Formula & Symmetry & Theory & Result \\
\hline
Ni2IrPd & Pmmm & DFT (r2SCAN) & net spin moment 0.00 μB/atom \\
BaPd3Ag2 & P6/mmm & DFT (r2SCAN) & average QTAIM charge of Ba 1.34 e; average QTAIM charge of Pd -0.38 e; average QTAIM charge of Ag -0.09 e \\